DFT results

With r2SCAN, we obtain for AlCa3Sb3 (space group Pnma, #62) a formation energy of -1.0 eV/atom.

With r2SCAN, we obtain for Sb3SnZr2 (space group P-4m2, #115) a formation energy of -0.6 eV/atom.